Hf(HN(CH3)2)(N(CH3)2)CpN adsorbed on Hf/N-terminated HfN(100) | rev-vdW-DF2 (remark: some starts fell apart, so it may be short-lived) | max. Hf-C bond length (adsorbate): 2.44 Å | longest C–C bond in the adsorbed species: 1.57 Å